DFT results

TiCo5 [Cmmm]
functional: PET-OMat-S (machine-learned potential)
G_VRH: 83.97 GPa
VRH-averaged elastic modulus E: 216.2 GPa
Hill-averaged Poisson ratio: 0.288
polycrystalline P-wave velocity: 5.817 km s⁻¹
v_t (polycrystal): 3.176 km s⁻¹
Debye characteristic temperature from elastic data: 468.7 K

WPtCu [P4/nmm]
functional: LDA
V/N: 13.8 Å³ per atom

SrMgPdGe₂ [F222]
functional: HISS
average DOS within approximately ±0.4 eV of the Fermi level: 0.287 states/eV per atom

Pb3SnSTe3 [R3m]
functional: HSE06
lattice parameter a: 4.478 Å
c-axis lattice parameter: 44.04 Å
density ρ: 7.524 g cm⁻³
mean NN distance: 3.109 Å
min. Te–1NN distance: 3.124 Å
distance from Te to its farthest first-shell neighbor: 3.306 Å